| compound | theory | interface energy [J/m²] |
|---|---|---|
| Nb3Pt/4H-SiC (0001) interface | r²SCAN | 1.59 |
| PtSb on GaAs(001) | r²SCAN | 0.63 |
| TaNi3/3C-SiC (110) interface | r²SCAN | 2.01 |
| YIr/zinc oxide (000-1) interface | r²SCAN | -2.36 |
| erbium/indium arsenide (001) interface | r²SCAN | -2.44 |
| ScZn/gallium phosphide (001) interface | r²SCAN | -1.19 |
| Ni2Si on Si(110), with segregated W | r²SCAN | 1.14 |
| vanadium/aluminum nitride (10-10) interface | r²SCAN | 2.21 |